With optB88-vdW, we obtain for ordered Mg₄.₅Cd₀.₅Au₃ in P6̄ (close pair) (remark: doubtful: it includes the strain energy of another functional's geometry) a pair interaction energy (negative = attractive) of 0.082 eV.
Calculations on FeW7B4 in Imma (middle pair) with r2SCAN+rVV10 (remark: doubtful: it includes the strain energy of another functional's geometry) yield a pair interaction energy (negative = attractive) of 0.116 eV.
With HSE06 hybrid DFT, we obtain for Ru₈PbB₉ in R3m (close pair) (remark: doubtful: it includes the strain energy of another functional's geometry) a pair interaction energy (negative = attractive) of -3.697 eV.
With PET-OMat-S (machine-learned potential), we obtain for Zr₂MgTi₅Ru₄ in Imma (far pair) a pair interaction energy (negative = attractive) of 0.102 eV.
With CHGNet 0.3.0 (machine-learned potential), we obtain for H4Mn2P2SO9 in P1 (close pair) (remark: not the ground state) a pair interaction energy (negative = attractive) of 0.101 eV.
Calculations on Ru₅PdGa₅Pb in P1 (far pair) with HSEsol (remark: doubtful: it includes the strain energy of another functional's geometry) yield a pair interaction energy (negative = attractive) of 0.029 eV.
With r2SCAN meta-GGA, we obtain for Ga₇NiSb₈ in P4̄m2 (far pair) (remark: doubtful) a pair interaction energy (negative = attractive) of 0.145 eV.
Calculations on Pd8ON15 in P1 (middle pair) with PET-MAD-S 1.6 (machine-learned potential) yield a pair interaction energy (negative = attractive) of 0.015 eV.
With CHGNet 0.3.0 (machine-learned potential), we obtain for Cd₉SnSe₈ in Cm (middle pair) a pair interaction energy (negative = attractive) of 0.021 eV.
Calculations on CoPt₃Ni₂Al₅Cd in P1 (far pair) with r2SCAN+rVV10 (remark: not the ground state; doubtful: it includes the strain energy of another functional's geometry) yield a pair interaction energy (negative = attractive) of 0.051 eV.
With r2SCAN+SOC, we obtain for Y₁₂Pb₂As₇Sb₇ in P1̄ (close pair) (remark: doubtful: it includes the strain energy of another functional's geometry) a pair interaction energy (negative = attractive) of -0.044 eV.
Calculations on Ag₉Ga₂Sn₁₆ in I4mm (middle pair) with optPBE-vdW (remark: doubtful: it includes the strain energy of another functional's geometry) yield a pair interaction energy (negative = attractive) of -0.130 eV.